alpha-magnesium sesquicarbide(100) surface, 10.5 Å slab / HSE12s / ionization energy: 5.09 eV
FrK$_2$CrO$_4$(100) surface (No. 121), 6.4 Å slab / hybrid DFT (HSE06) / ionization energy: 2.92 eV
SrZrPI(11$\bar{2}$0) surface (No. 160), 8.1 Å slab / hybrid DFT (HSE06) (remark: doubtful: this k-mesh is coarse for a metal) / ionization energy: 2.35 eV
CaO$_4$Cl$_2$ (No. 68), two-dimensional crystal, 2-layer slab / r2SCAN+D4 / ionization energy: 4.87 eV
KCaBiI$_6$(11$\bar{2}$0) surface (No. 149), 15.8 Å slab / hybrid DFT (HSE06) / ionization energy: 6.86 eV
SrCaSi(110) surface (No. 216), 10.4 Å slab / hybrid DFT (HSE06) / ionization energy: 3.27 eV
NaAuI3 (C2/m), (010) surface, 8.1 Å film / DFT (PBEsol) / ionization energy: 6.27 eV
Na$_2$PdCl$_6$ (sodium hexachloropalladate(IV)) (No. 148), two-dimensional crystal, 3-layer slab / rVV10 / ionization energy: 7.81 eV
In3AlN3P (P3m1), (11-20) surface, 8.9 Å film / HSE12 (remark: doubtful: this k-mesh is coarse for a metal) / ionization energy: 5.15 eV
BaSrCrO4 (P21/m), (010) surface, 14.4 Å film / HISS / ionization energy: 5.81 eV
Al$_2$WO$_6$(11$\bar{2}$0) surface (No. 162), 7.2 Å slab / hybrid DFT (HSE06) (remark: doubtful: the cell's symmetry or starting geometry may have kept it from a lower structure) / ionization energy: 8.25 eV
Al2SbBi, (110) film, about 9 Å thick, with As for the outermost Bi / HISS / ionization energy: 5.42 eV
SnGeSi(010) surface (No. 74), d$_{slab}$ = 8.4 Å, hydrogen termination / DFT-LDA / ionization energy: 4.04 eV
Cd5SSe2Te2 (Cm), (010) surface, 4.4 Å film / HISS / ionization energy: 6.41 eV
chalcopyrite CuBSe2 (I-42d), (110) surface, 7.4 Å film / TASK / ionization energy: 5.06 eV
Sr$_3$SiO(001) surface (No. 62), 10.6 Å slab / DFT (r2SCAN) / ionization energy: 1.90 eV
ordered Cd$_{0.2}$Hg$_{0.8}$S$_{0.2}$Se$_{0.8}$(100) surface (No. 119), 6.4 Å slab / hybrid DFT (HSE06) / ionization energy: 5.88 eV
CaHfO3 (R-3), (11-20) surface, 5.5 Å film / r2SCAN+D3(BJ)-ATM / ionization energy: 6.19 eV
Pb$_4$CdS$_3$Se$_2$(11$\bar{2}$0) surface (No. 160), 6.2 Å slab / EV93 (remark: doubtful: the cell's symmetry or starting geometry may have kept it from a lower structure) / ionization energy: 4.27 eV
ZnTa$_2$O$_6$ (zinc tantalate) (No. 136), (001) surface plane, 4.6 Å slab / OFR2 / ionization energy: 7.67 eV
NaReF$_6$(001) surface (No. 225), 4.2 Å slab / hybrid DFT (HSE06) / ionization energy: 7.37 eV
ordered Sn$_{0.4}$Ge$_{0.6}$Se$_{0.2}$Te$_{0.8}$(11$\bar{2}$0) surface (No. 160), 4.3 Å slab / DFT (PBEsol) / ionization energy: 4.64 eV
Mg$_2$ZnO$_3$(010) surface (No. 40), 4.0 Å slab / HISS / ionization energy: 7.06 eV
Hf$_3$SnSe$_8$ (No. 10), two-dimensional crystal, 2-layer slab / HISS / ionization energy: 6.62 eV